Computed values

Compound, Symmetry, System, Functional, Result
Mn2CeSi2, "I4/mmm, no. 139", "(103) facet, Mn-terminated, with Si beneath", DFT (r2SCAN), E_vac − EF 3.65 eV
TaAgS3, "Cmcm, no. 63", "(011) facet, terminated by half a plane of S, with S beneath", DFT (r2SCAN), vertical relaxation of surface sulfur (negative towards the centre of the slab) -0.10 angstrom
perovskite YGaO3, Pnma, "Si on Ga's site, in the growth that favours it most", r2SCAN with HSE06 band edges, "defect formation energy ΔHD,q (q = +1, EF = EV) -2.53 eV; defect formation energy ΔHD,q (q = 0, EF = EV) 3.27 eV"
W3Ti, "Fm-3m, no. 225", "(110) facet, W3Ti-terminated, with W3Ti beneath", DFT (r2SCAN), surface energy γ 3.04 J m⁻²